First-principles data

Task: estimate the HSE result for an O vacancy (VO) in monoclinic GaInO4Zn in P2/m (Ga and Zn ordered in rows, charge +1, spin 1/2, on the O site with 3 In and 1 Zn at a mean 2.12 Å, about Cs symmetry, nucleus: In with 6 O at 2.15 to 2.21 Å, 5.81 Å from the atom with the most spin) (remark: this charge is never the stable one; the isotropic part lacks core polarization).
Answer: principal ¹¹⁵In hyperfine coupling constant of smallest magnitude 45.7 MHz, indium-115 hyperfine tensor eigenvalue with the second-largest absolute value 46.3 MHz and principal ¹¹⁵In hyperfine coupling constant of largest magnitude 47.2 MHz

Task: estimate the HSE result for Mg on In's site next to interstitial F in bixbyite In2O3 in Ia-3 (charge -1, spin 1/2, on the In site with 6 O at a mean 2.18 Å, about C1 symmetry, nucleus: In with 6 O at 2.13 to 2.26 Å, 2.26 Å from the atom with the most spin) (remark: a lower, rearranged state exists; the isotropic part lacks core polarization).
Answer: principal ¹¹⁵In hyperfine coupling constant of smallest magnitude -69.3 MHz, indium-115 hyperfine tensor eigenvalue with the second-largest absolute value -70.2 MHz and principal ¹¹⁵In hyperfine coupling constant of largest magnitude -77.0 MHz